Simulation summary

| Formula | Space group | System | Theory | Remark | Result |
|---|---|---|---|---|---|
| Ti3NbO8 | Pmm2, #25 | - | DFT (PBEsol) | - | lattice constant a 3.845 Å; lattice constant b 6.057 Å; lattice constant c 8.921 Å; density 2.914 g/cm³; mean distance to the nearest neighbour 1.869 Å; shortest distance from O to its first shell of neighbours 1.791 Å |
| VTiW2O8 | Immm, #71 | -1.2% biaxial strain in the (001) plane | DFT (PBE) | not the ground state | lattice constant a 5.691 Å; lattice constant b 6.566 Å; lattice constant c 6.887 Å; density 7.671 g/cm³; mean distance to the nearest neighbour 1.955 Å; shortest distance from V to its first shell of neighbours 1.930 Å |